Simulation summary

Q: What does RPBE on rescaled rev-vdW-DF2 geometries give for a layer of atomic H on the Sc-terminated ScSi(010) surface (axes c < a < b, 10.3 H atoms/nm²) (remark: the same calculation in rev-vdW-DF2 missed its lab check on pure metals)?
A: The average H binding energy per atom relative to gas-phase ½ H2, negative when exothermic is 0.01 eV.

Task: estimate the r²SCAN+rVV10 on rescaled rev-vdW-DF2 geometries result for stepped Ru(10-15) carrying a layer of H atoms (9.9 H atoms/nm²) (remark: the same calculation in rev-vdW-DF2 missed its lab check on pure metals).
Answer: average H binding energy per atom relative to gas-phase ½ H2, negative when exothermic -0.68 eV